Computed values

Calculations on orthorhombic YBiSn2O7 (Imma, no. 74) with r2SCAN+rVV10 yield a bulk elastic modulus of 185 GPa. With r2SCAN, we obtain for tetragonal Hf4N3 (I4/mmm, no. 139) a modulus of elasticity in shear of 102 GPa and an elastic modulus (E) of 268 GPa. With PBEsol, we obtain for tetragonal Mn8Ge (I4/mmm, no. 139) a formation energy from the elements of 0.00 eV/atom. Calculations on orthorhombic ordered ZrGe1.5Si0.5 (Pmma, no. 51) with r2SCAN yield a theoretical density of 6.63 g/cm^3, an energy above the lowest-energy combination of other phases of 17 meV/atom, a cohesive energy of the solid of 5.24 eV/atom and a total DOS at the Fermi energy of 0.24 per eV per atom. Calculations on spinel Y2MgSe4 with strained cells' levels (r2SCAN, without spin-orbit coupling) yield an electron DP constant of 2.3 eV. Calculations on Y2InGa2 (P4/mbm) (spin-orbit: if heavy) with r2SCAN yield a r2SCAN square-wire resistivity ρ (w = 8 nm, T = 300 K, any SOC correction included) of 62.1 μΩ-cm. With r2SCAN, we obtain for orthorhombic LaAuO3 (Pbcm, no. 57) a theoretical density of 8.43 g/cm^3, an energy above the lowest-energy combination of other phases of -58 meV/atom and a cohesive energy of the solid of 5.27 eV/atom. With r2SCANh, we obtain for triclinic Bi14WO24 (P1, no. 1) (remark: without LO-TO splitting) an ω_max(Γ) of 953 cm⁻¹. With r2SCAN, we obtain for a (001)-oriented surface of tetragonal ordered TbSe0.5S0.5 (I41/amd, no. 141) a work function of 2.45 eV. With r2SCAN's bands fitted to HSE06's (with spin-orbit coupling), we obtain for tetragonal ordered MgSe0.2S0.8 (I4/mmm, no. 139) a HSE06+SOC band gap of the bands used of 3.45 eV. With r2SCAN+rVV10, we obtain for monoclinic gallium sesquisulfide (Cc, no. 9) a calculated direct band gap of 2.34 eV. Experiment gives it a band gap of 2.8 eV. Calculations on rhombohedral Nd5Mg (R32, no. 155) with r2SCAN+rVV10 yield a theoretical density of 6.35 g/cm^3, an energy above the lowest-energy combination of other phases of 24 meV/atom and a total DOS at the Fermi energy of 0.85 per eV per atom. With G0W0@r2SCAN, we obtain for orthorhombic Au3In (Pmmn, no. 59) a G0W0 electron lifetime at 2 eV of 19.9 fs, a λ_IMFP of electrons at an energy of 2 eV (G0W0) of 20.7 nm, a λ_IMFP of electrons at an energy of 5 eV (G0W0) of 4.5 nm, a hot-hole lifetime at 2 eV (G0W0) of 15.3 fs and an inelastic mean free path (IMFP) of 2 eV holes from G₀W₀ of 12.7 nm. With HSE06 with independent particles, we obtain for rhombohedral ordered Mg0.5Cd0.5O (R-3m, no. 166) an Abbe value based on the HSE06 electronic structure of 24.1, a HSE06 high-frequency dielectric constant in the independent-particle approximation of 3.77 and an α_HSE06(193 nm) of 37.04 per μm. Calculations on monoclinic Ti2O(PO4)2 (C2/m, no. 12) with DD-r2SCANH yield a calculated band-gap energy of 5.16 eV. Calculations on tetragonal Pd5B3 (I4/mcm, no. 140) with r2SCAN yield a Fermi velocity (RMS average) of 3.56 10⁵ m/s, an ωp,a of 3.54 eV, a plasma frequency along the b axis of 3.54 eV and a Drude plasma frequency for E ∥ c of 3.21 eV. With r2SCAN, we obtain for a (100)-oriented surface of cubic Ta3Ru4Cu (Im-3m, no. 229) a specific surface energy of 2.89 J/m². With r2SCAN+rVV10, we obtain for LaGaSe2 (Pm) a magnetic moment of 0.00 μB per atom. Calculations on MgAg3Ga (P21/c) with r2SCAN yield a formation energy from the elements of -0.08 eV/atom. With r2SCAN, we obtain for monoclinic NaNb5Se8 (C2/m, no. 12) a bulk elastic modulus of 70 GPa. Calculations on Sc2Ge2O7 (Fd-3m) with r2SCAN yield a theoretical density of 5.20 g/cm^3, an energy above the lowest-energy combination of other phases of -8 meV/atom and a cohesive energy of the solid of 6.02 eV/atom. Calculations on tetragonal Mo3B2 (P4/mbm, no. 127) with anisotropic Eliashberg theory in PBEsol yield an anisotropic Eliashberg Tc of 5.0 K. Calculations on orthorhombic CuZn2TeO6 (Ibca, no. 73) with r2SCAN+U yield a formation energy from the elements of -1.34 eV/atom. With r2SCAN, we obtain for TiSn7O16 (Immm) a modulus of elasticity in shear of 100 GPa and an elastic modulus (E) of 259 GPa.